Ti2Co3Cu3 (Fmmm) by LDA (remark: doubtful: it includes the strain energy of another functional's geometry) => energy of mixing from TiCu3 and TiCo3 in the Pm-3m structure -159.4 meV/atom